DFT results

reaction Al(C2H5)(Cp)* → Al(C2H5)* + (Cp)* on Al-terminated NiAl(100) by rev-vdW-DF2 → length of the breaking Al-C bond in the transition state 2.42 Å, modulus of the imaginary harmonic frequency of the transition structure on a rigid slab 360 cm^-1, net Bader charge of the adsorbate at the transition state -2.12 e, change in forward activation energy on including zero-point energy -0.03 eV